Simulation summary

Compound & Space group & System & Theory & Density of states within about 0.2 eV of the Fermi energy [states/eV per atom] \\
\hline
WTiO4 & - & (110)-oriented slab, film thickness ca. 7 Å, Miller indices {100} referred to the underlying tetragonal lattice & DFT (r2SCAN) & 0.309 \\
tetragonal Y2NiN2 (110) surface & I4/mmm & slab thickness = 9.7 Å & DFT (LDA) & 0.194 \\